Calculated properties

Q: What does r2SCAN with HSE06 band edges give for an aluminum-on-sulfur antisite defect in chalcopyrite copper aluminum disulfide?
A: The (-/2-) thermodynamic transition level above the valence band edge is 3.04 eV and the (-/2-) thermodynamic transition level below the conduction band edge is 0.11 eV.

Q: What does DFT (r2SCAN) give for a random alloy of FeSi0.233Rh0.767 (space group Pm-3m) (remark: The cell didn't keep the structure that is given, since its atoms moved up to 1.5 Å from their sites and it was strained by 24%, so its values are those of a distorted form)?
A: The heat of formation is -0.18 eV per atom.

Task: estimate the DFT (r2SCAN) result for the neutral zinc vacancy in Zn₆Mo (space group Fm-3m) (in the zinc-rich limit).
Answer: E_f 1.97 eV

Task: estimate the hybrid DFT (HSE06) result for a (001)-oriented surface of FeB₂O₄ (space group P-1) (O-terminated, with B beneath, from the bulk band edges).
Answer: EA 2.65 eV

Task: estimate the r2SCAN+rVV10 result for the (011) surface of RbGd2CuSe4 (space group Cmcm) (ending in Se over Rb and Gd and, on the other side, ending in Cu over Se and Se).
Answer: average surface energy of the two slab faces 0.65 J m-2, energy of occupied surface states above the valence band maximum 0.24 eV and average tensile surface stress (τ11 + τ22)/2 0.3 N/m

Task: estimate the DFT (r2SCAN) result for a (100)-oriented surface of orthorhombic distrontium silicide (Sr-terminated, with Sr beneath, from the bulk band edges).
Answer: valence band maximum below the vacuum level 2.25 eV

Q: What does DFT (r2SCAN) give for a (130)-oriented surface of AlScGe (space group Cmcm) (Ge-terminated, with Sc beneath)?
A: The vacuum work function is 4.15 eV.

Task: estimate the r2SCAN with HSE06 band edges result for interstitial O in La2Zr2O7 (space group C2/m) (in the growth that favours it most) (remark: further charges may be stable).
Answer: defect formation energy with EF halfway between the VBM and CBM 0.97 eV

Q: What does DFT (r2SCAN) give for a pair made of a titanium-on-aluminum substitution and a fluorine-on-oxygen substitution in sapphire (alumina)?
A: The relative energy of the most stable configuration found at 3.22 Å separation (q = +2, closest pair set to zero) is -0.11 eV, the relative energy of the most stable configuration found at 3.43 Å separation (q = +2, closest pair set to zero) is -0.13 eV, the relative energy of the most stable configuration found at 3.56 Å separation (q = +2, closest pair set to zero) is -0.16 eV, the relative energy of the most stable configuration found at 3.86 Å separation (q = +2, closest pair set to zero) is -0.16 eV, the relative energy of the most stable configuration found at 4.16 Å separation (q = +2, closest pair set to zero) is -0.13 eV and the relative energy of the most stable configuration found at 4.33 Å separation (q = +2, closest pair set to zero) is -0.16 eV.

Task: estimate the hybrid DFT (HSE06) result for a (0001)-oriented surface of Ir₂CaP₂ (space group P3₂21) (P-terminated, with CaIr beneath, from the bulk band edges).
Answer: EA 3.47 eV

Q: What does DFT (r2SCAN) give for Ga₃CuAs₂Se₂ (space group P-4m2)?
A: The E_above_hull is 9 meV per atom, the cohesive energy per atom is 3.41 eV per atom and the ρ_calc is 5.40 g cm⁻³.

Task: estimate the hybrid DFT (HSE06) result for an interstitial hydrogen atom in InHg₂CuS₄ (space group Pmn2₁).
Answer: (+/0) thermodynamic transition level above the valence band edge 0.72 eV and (+/0) thermodynamic transition level below the conduction band edge 0.00 eV

Task: estimate the hybrid DFT (HSE06) result for a pair made of a carbon-on-nitrogen substitution and a boron-on-silicon substitution in β-silicon nitride.
Answer: Eb (energy cost of separating the pair) for (B_Si–C_N)²⁺ from B_Si⁰ + C_N⁺ + h⁺ 1.36 eV, Eb (energy cost of separating the pair) for (B_Si–C_N)⁺ from B_Si⁰ + C_N⁺ 1.21 eV, Eb (energy cost of separating the pair) for (B_Si–C_N)⁰ from B_Si⁻ + C_N⁺ 0.86 eV, Eb (energy cost of separating the pair) for (B_Si–C_N)⁻ from B_Si⁻ + C_N⁰ 0.31 eV and Eb (energy cost of separating the pair) for (B_Si–C_N)²⁻ from B_Si⁻ + C_N⁻ -0.76 eV

Q: What does DFT (r2SCAN) give for a (100)-oriented surface of SnSr₂ (space group Pnma) (Sr-terminated, with Sr and 2 Sn beneath)?
A: The calculated energy gap at the surface is 0.52 eV.

Task: estimate the r2SCAN with HSE06 band edges result for the oxygen self-interstitial in Ga₆Sr₅O₁₄ (space group P2₁/c).
Answer: (+/0) thermodynamic transition level above the valence band edge 0.94 eV, (+/0) thermodynamic transition level below the conduction band edge 3.82 eV, (0/2-) thermodynamic transition level above the valence band edge 2.66 eV and (0/2-) thermodynamic transition level below the conduction band edge 2.11 eV

Task: estimate the DFT (r2SCAN) result for a (001)-oriented surface of Ni₂HoGe₂ (space group I4/mmm) (Ge-terminated, with 2 Ni beneath and, on the other side, Ho-terminated, with Ge beneath).
Answer: average surface energy of the two slab faces 1.52 J m-2 and average tensile surface stress (τ11 + τ22)/2 0.2 N/m